DFT results

According to rev-vdW-DF2, P8Se11S (space group #1) has a CBM effective mass of 0.71 m₀.
At the OFR2 level, Ga5AlP2Sb4 (space group #5) shows a CBM effective mass of 0.06 m₀.
At the SCAN level, an isolated sheet of C3NH5Br (remark: doubtful) shows a CBM effective mass of 8.27 m₀.
At the AK13 level, C17H22B10 (space group #2) (at 0.5 GPa) (remark: doubtful) shows a CBM effective mass of 8.27 m₀.
According to GGA-PBEsol, gallium niobate (GaNbO4) (space group #12) has a CBM effective mass of 1.73 m₀.
At the GGA-PBEsol level, tetragonal zinc phosphide (uniaxially strained by +2.4% along [001]) (remark: doubtful: the gap is so narrow that the bands may be inverted) shows a CBM effective mass of 0.17 m₀.
According to mBEEF, KAcFeH6 (space group #156) (remark: doubtful: it relaxed to a cell whose proportions differ from the given one's by over 8%) has a CBM effective mass of 1.34 m₀.
According to GGA-PBEsol, Mg2Sb2O7 (space group P-1) has a CBM effective mass of 0.33 m₀.
According to r2SCAN meta-GGA, Mg3LuSc2N3O3 (space group C2/m) has a CBM effective mass of 0.26 m₀.
At the LAK level, aluminum monoxide (AlO) (space group #44) (-3% (010) biaxial strain) shows a CBM effective mass of 0.66 m₀.
According to r2SCAN meta-GGA, Zn4SSe2Te (space group #121) has a CBM effective mass of 0.14 m₀.
According to rev-vdW-DF2, CuNCO (space group #11) has a CBM effective mass of 1.21 m₀.
According to HSE06 hybrid DFT, BaPbHgO2Br2 (space group Cm) has a CBM effective mass of 0.71 m₀.
At the HSE06 hybrid DFT level, delafossite copper gallium oxide (shear strain of +1.12% between the [1-100] and [0001] directions) shows a CBM effective mass of 0.46 m₀.
According to LDA (VWN), BaCaBiBr (space group #166) has a CBM effective mass of 0.19 m₀.
According to HSE06+D3, Sn6H16O4P2 (space group #2) has a CBM effective mass of 0.57 m₀.
According to GGA-PBEsol, GdSb2O4Cl (space group #123) has a CBM effective mass of 0.26 m₀.
According to SCAN+rVV10, fcc argon (space group #225) (under biaxial strain of +1.6% in the (111) plane, other dimensions fixed) has a CBM effective mass of 0.54 m₀. When unstrained Ar (solid, Fm-3m) is measured, the electron mass is 0.5 m_e (from Wannier series of Xe impurity, impurity exciton spectra).
At the r²SCAN+SOC level, NiPtO4 (space group #164) (uniaxially strained by -3% along [0001]) shows a CBM effective mass of 1.22 m₀.
At the r2SCAN meta-GGA level, LiAlZr2O6 (space group #25) shows a CBM effective mass of 0.57 m₀.
At the LMBJ level, Mg2ZnHgSSe3 (space group #6) (at 2 GPa) shows a CBM effective mass of 0.21 m₀.
According to r2SCAN meta-GGA, SrAg2GeS4 (space group Pmn21) (+1.5% biaxial strain in the (100) plane) has a CBM effective mass of 0.23 m₀.
At the DFT-LDA level, bromine (Br) (space group #57) shows a CBM effective mass of 0.63 m₀.
At the r2SCAN meta-GGA level, Sr2TeSeV4O16 (space group C2/m) shows a CBM effective mass of 1.13 m₀.